1. In12TeSe10S, two-dimensional structure: PBE0@PBE electron affinity (EA) 3.57 eV